DFT results

MgZn5S2Te4 (No. 8); rMGGAC (remark: doubtful); hole mass (harmonic mean over directions): 0.372 m_e
K3H2F (P-3m1); HSE06 hybrid DFT; calculated band gap: 4.67 eV
Li3NbO4 (I-42m); DFT (PBEsol); calculated band gap: 5.32 eV
Hf3Ni6Zn2Ga (No. 71); r2SCAN meta-GGA (remark: without LO-TO splitting); top optical phonon: 211 cm⁻¹
LiO8 (No. 8), pressure: 3 GPa; PET-OMAD-S (machine-learned potential) (remark: without LO-TO splitting); top optical phonon: 1519 cm⁻¹
Ca2GeSi (Amm2); PET-MAD-S 1.6 (machine-learned potential); shear modulus (Hill average): 39.23 GPa; Young's modulus (Hill average): 92.63 GPa; Poisson's ratio (Hill average): 0.181; longitudinal speed of sound in a polycrystal: 5.705 km/s; transverse speed of sound in a polycrystal: 3.561 km/s; elastic Debye temperature: 403.4 K
NaLiS (No. 129); TASK; calculated band gap: 5.88 eV
IrCu (No. 129), lattice fixed to that of AgCu; DFT (PBEsol); density of states within about 0.2 eV of the Fermi level: 0.781 states/eV per atom; mean Fermi velocity: 3.087 10⁵ m/s; Drude plasma energy (mean over directions): 4.330 eV; Drude plasma energy (in the basal plane): 4.337 eV; Drude plasma energy (along c): 4.317 eV; resistivity times mean free path, ρλ (mean over directions): 10.93 10⁻¹⁶ Ω m²